Computed values

Rb₂CuVS₄ (Fddd) | r2SCAN+rVV10 | electron band mass: 3.70 m₀
K₄PbF₆ (R3̄c) | DFT-r2SCAN | electron band mass: 2.50 m₀
Tl₂CdCoF₆ (R3̄m) | r2SCAN+U | electron band mass: 0.58 m₀
BaPrCuTe₃ (Cmcm) | r2SCAN+rVV10 | electron band mass: 0.51 m₀
Rb₂OsBrCl₆ (P1̄) | r2SCAN+rVV10 | electron band mass: 16.00 m₀
FrTlF2 (C2/m) | DFT-r2SCAN | electron band mass: 0.64 m₀
CoO2 (C2/m) | r2SCAN+U+rVV10 | electron band mass: 4.30 m₀
NiSeO₂ (P1) | r2SCAN+U | electron band mass: 6.20 m₀
orthorhombic lithium copper vanadate | DFT-r2SCAN | electron band mass: 10.00 m₀
RbTlAl₂Br₈ (R3̄) | r2SCAN+rVV10 | electron band mass: 0.51 m₀
MnPd2F8 (C2/c) | r2SCAN+U | electron band mass: 3.10 m₀
C₂₈H₂₈Cl₂Sn₂ (P1̄) | r2SCAN+rVV10 | electron band mass: 1.80 m₀
Mg₂NiWO₆ (P2₁/c) | r2SCAN+U | electron band mass: 4.40 m₀
actinium oxyiodide (AcOI) (P4/nmm) | r2SCAN+rVV10 | electron band mass: 0.55 m₀
C₁₄H₁₈Cl₂N₂Pd (P1̄) | r2SCAN+rVV10 | electron band mass: 12.00 m₀
sodium pentafluorotellurate(IV) (NaTeF₅) (Pnma) | DFT-r2SCAN | electron band mass: 1.10 m₀
C-type holmium oxide | DFT-r2SCAN | electron band mass: 0.50 m₀
In₂HfI₂Cl₄ (C2/m) | r2SCAN+rVV10 | electron band mass: 0.89 m₀
chlorothiazide (C₇H₆O₄N₃S₂Cl) (P1) | r2SCAN+rVV10 | electron band mass: 6.30 m₀
TiVAt₆ (P3̄1m) | r2SCAN+rVV10 | electron band mass: 1.90 m₀
CsRbTiO₃ (C2/c) | DFT-r2SCAN | electron band mass: 15.00 m₀
BiV₅O₁₀ (P1) | r2SCAN+U | electron band mass: 16.00 m₀
bismuth oxide (Bi₂O₃) (Pm) | DFT-r2SCAN | electron band mass: 1.10 m₀
SrPtBr6 (C2/c) | r2SCAN+rVV10 | electron band mass: 1.50 m₀
Rb₂NiPd₂S₄ (Fmmm) | DFT-r2SCAN | electron band mass: 0.97 m₀
RbLi₂Cd₂F₇ (I4/mmm) | DFT-r2SCAN | electron band mass: 0.53 m₀
C₁₁H₁₆N₃O₈P (P1̄) | r2SCAN+rVV10 | electron band mass: 25.00 m₀
Cd2Ge2AsP3 (C2) | DFT-r2SCAN | electron band mass: 0.09 m₀
Tl₂PdCl₄ (P4/mmm) | r2SCAN+rVV10 | electron band mass: 0.94 m₀
MgSbSe₂Br (C2/m) | r2SCAN+rVV10 | electron band mass: 0.36 m₀
Zr₂CoIrBi₂ (Pm) | DFT-r2SCAN | electron band mass: 2.10 m₀
Cs3SbF8 (P63mc) | DFT-r2SCAN | electron band mass: 1.20 m₀